Gd5Ru2O12 [C2/m], at 300 K by DFT (r2SCAN) -> phonon thermal conductivity (κph) 9.5 W/m·K, lattice thermal conductivity κl in the absence of isotopic disorder 9.7 W/m·K, lattice thermal conductivity at a crystallite size of 100 nm 5.5 W/m·K, phonon thermal diffusivity 3.9 mm²/s, constant-volume volumetric heat capacity ρc_v 2.42 MJ/(m³ K), heat-capacity-weighted phonon–phonon linewidth in per cent of frequency 1.3
ordered MgSe₀.₂S₀.₈ [I4/mmm, #139], at 600 kelvin by DFT (r2SCAN) -> phonon thermal conductivity (κph) 3.7 W/m·K, lattice thermal conductivity κl in the absence of isotopic disorder 3.7 W/m·K, lattice thermal conductivity at a crystallite size of 100 nm 2.6 W/m·K, phonon thermal diffusivity 1.6 mm²/s, constant-volume volumetric heat capacity ρc_v 2.22 MJ/(m³ K), heat-capacity-weighted phonon–phonon linewidth in per cent of frequency 5.9
La₄YN₅ [I4, #79], at 300 kelvin by DFT (r2SCAN) -> lattice thermal conductivity along the a axis 4.0 W/m·K, κL,b 4.0 W/m·K, lattice part of the thermal conductivity along c 3.5 W/m·K
BaSr₂CaSb₂O [I4mm, #107], at 600 kelvin by r2SCAN+rVV10 -> lattice thermal conductivity along the a axis 1.4 W/m·K, κL,b 1.4 W/m·K, lattice part of the thermal conductivity along c 0.57 W/m·K
Mn₂HfTe₄ [C2/m, #12], at 300 kelvin by r2SCAN+rVV10 -> lattice thermal conductivity along the a axis 1.3 W/m·K, κL,b 2.1 W/m·K, lattice part of the thermal conductivity along c 1.1 W/m·K
double perovskite LiNd₂OsO₆, at 300 kelvin by DFT (r2SCAN) -> lattice thermal conductivity along the a axis 3.7 W/m·K, κL,b 3.0 W/m·K, lattice part of the thermal conductivity along c 4.0 W/m·K
Ca₂Sn₃O₈ [C2/m, #12], at 300 kelvin by DFT (r2SCAN) -> lattice thermal conductivity along the a axis 8.2 W/m·K, κL,b 11 W/m·K, lattice part of the thermal conductivity along c 13 W/m·K
GdV(PO₄)₂ [C2, #5], at 300 kelvin by r2SCAN+U -> phonon thermal conductivity (κph) 3.3 W/m·K, lattice thermal conductivity κl in the absence of isotopic disorder 3.3 W/m·K, lattice thermal conductivity at a crystallite size of 100 nm 2.5 W/m·K, phonon thermal diffusivity 1.4 mm²/s, constant-volume volumetric heat capacity ρc_v 2.28 MJ/(m³ K), heat-capacity-weighted phonon–phonon linewidth in per cent of frequency 2.2
orthorhombic perovskite gadolinium orthogallate, at 300 kelvin by DFT (r2SCAN) -> phonon thermal conductivity (κph) 6.9 W/m·K, lattice thermal conductivity κl in the absence of isotopic disorder 6.9 W/m·K, lattice thermal conductivity at a crystallite size of 100 nm 4.4 W/m·K, phonon thermal diffusivity 2.3 mm²/s, constant-volume volumetric heat capacity ρc_v 2.93 MJ/(m³ K), heat-capacity-weighted phonon–phonon linewidth in per cent of frequency 2.3
ordered SrSe₀.₅S₀.₅ [R-3m, #166], at 600 kelvin by r2SCAN+rVV10 -> lattice thermal conductivity along the a axis 3.8 W/m·K, κL,b 3.8 W/m·K, lattice part of the thermal conductivity along c 3.9 W/m·K
BaCu₂SiSeS₃ [P1, #1], at 300 kelvin by DFT (r2SCAN) -> lattice thermal conductivity along the a axis 0.74 W/m·K, κL,b 0.94 W/m·K, lattice part of the thermal conductivity along c 0.61 W/m·K
langasite-type La₃Ga₅ZrO₁₄, at 600 kelvin by DFT (r2SCAN) -> lattice thermal conductivity along the a axis 1.1 W/m·K, κL,b 1.1 W/m·K, lattice part of the thermal conductivity along c 1.3 W/m·K
Ba2Bi2Si4O13 [C2/c], at 600 K by DFT (r2SCAN) -> phonon thermal conductivity (κph) 1.1 W/m·K, lattice thermal conductivity κl in the absence of isotopic disorder 1.1 W/m·K, lattice thermal conductivity at a crystallite size of 100 nm 1.1 W/m·K, phonon thermal diffusivity 0.45 mm²/s, constant-volume volumetric heat capacity ρc_v 2.56 MJ/(m³ K), heat-capacity-weighted phonon–phonon linewidth in per cent of frequency 5.8
CrSeS [P6₃mc, #186], at 300 kelvin by r2SCAN+rVV10 -> phonon thermal conductivity (κph) 30 W/m·K, lattice thermal conductivity κl in the absence of isotopic disorder 32 W/m·K, lattice thermal conductivity at a crystallite size of 100 nm 14 W/m·K, phonon thermal diffusivity 15 mm²/s, constant-volume volumetric heat capacity ρc_v 1.98 MJ/(m³ K), heat-capacity-weighted phonon–phonon linewidth in per cent of frequency 0.48
KGdTe₂ [R-3m, #166], at 300 kelvin by r2SCAN+rVV10 -> lattice thermal conductivity along the a axis 3.8 W/m·K, κL,b 3.8 W/m·K, lattice part of the thermal conductivity along c 2.0 W/m·K
BaTeF [C2/m, #12], at 300 kelvin by r2SCAN+rVV10 -> phonon thermal conductivity (κph) 1.8 W/m·K, lattice thermal conductivity κl in the absence of isotopic disorder 1.9 W/m·K, lattice thermal conductivity at a crystallite size of 100 nm 1.4 W/m·K, phonon thermal diffusivity 1.3 mm²/s, constant-volume volumetric heat capacity ρc_v 1.44 MJ/(m³ K), heat-capacity-weighted phonon–phonon linewidth in per cent of frequency 3.1
Rb₃Sc₂Cl₉ [R-3c, #167], at 300 kelvin by r2SCAN+rVV10 -> lattice thermal conductivity along the a axis 0.45 W/m·K, κL,b 0.45 W/m·K, lattice part of the thermal conductivity along c 0.61 W/m·K
La₄N₂Te₂S [C2/m, #12], at 600 kelvin by r2SCAN+rVV10 -> phonon thermal conductivity (κph) 1.8 W/m·K, lattice thermal conductivity κl in the absence of isotopic disorder 1.8 W/m·K, lattice thermal conductivity at a crystallite size of 100 nm 1.5 W/m·K, phonon thermal diffusivity 1.2 mm²/s, constant-volume volumetric heat capacity ρc_v 1.53 MJ/(m³ K), heat-capacity-weighted phonon–phonon linewidth in per cent of frequency 3.3
InAlRuO6 [P-31c], at 300 K by DFT (r2SCAN) (remark: metallic, and in good metals electrons carry most of the heat; the lattice part leaves out scattering by electrons, so may be too high) -> phonon thermal conductivity (κph) 9.5 W/m·K, lattice thermal conductivity κl in the absence of isotopic disorder 9.5 W/m·K, lattice thermal conductivity at a crystallite size of 100 nm 5.9 W/m·K, phonon thermal diffusivity 3.4 mm²/s, constant-volume volumetric heat capacity ρc_v 2.80 MJ/(m³ K), heat-capacity-weighted phonon–phonon linewidth in per cent of frequency 1.4
Fe₂ZrO₅ [Cmcm, #63], at 600 kelvin by r2SCAN+U -> lattice thermal conductivity along the a axis 3.2 W/m·K, κL,b 3.1 W/m·K, lattice part of the thermal conductivity along c 4.0 W/m·K
RuIrF₆ [R-3, #148], at 600 kelvin by DFT (r2SCAN) -> phonon thermal conductivity (κph) 8.2 W/m·K, lattice thermal conductivity κl in the absence of isotopic disorder 8.2 W/m·K, lattice thermal conductivity at a crystallite size of 100 nm 6.4 W/m·K, phonon thermal diffusivity 2.6 mm²/s, constant-volume volumetric heat capacity ρc_v 3.21 MJ/(m³ K), heat-capacity-weighted phonon–phonon linewidth in per cent of frequency 4.4
SrHCl (strontium hydride chloride) [P4/nmm, #129], at 600 kelvin by DFT (r2SCAN) -> phonon thermal conductivity (κph) 1.9 W/m·K, lattice thermal conductivity κl in the absence of isotopic disorder 1.9 W/m·K, lattice thermal conductivity at a crystallite size of 100 nm 1.7 W/m·K, phonon thermal diffusivity 0.99 mm²/s, constant-volume volumetric heat capacity ρc_v 1.89 MJ/(m³ K), heat-capacity-weighted phonon–phonon linewidth in per cent of frequency 6.7
CuCoAlSe₄ [P4₁22, #91], at 300 kelvin by DFT (r2SCAN) (remark: metallic, and in good metals electrons carry most of the heat; the lattice part leaves out scattering by electrons, so may be too high) -> lattice thermal conductivity along the a axis 7.5 W/m·K, κL,b 7.5 W/m·K, lattice part of the thermal conductivity along c 8.0 W/m·K
InAl₂As₃ [Cc, #9], at 600 kelvin by r2SCAN+rVV10 -> phonon thermal conductivity (κph) 8.9 W/m·K, lattice thermal conductivity κl in the absence of isotopic disorder 8.9 W/m·K, lattice thermal conductivity at a crystallite size of 100 nm 4.0 W/m·K, phonon thermal diffusivity 5.4 mm²/s, constant-volume volumetric heat capacity ρc_v 1.66 MJ/(m³ K), heat-capacity-weighted phonon–phonon linewidth in per cent of frequency 0.98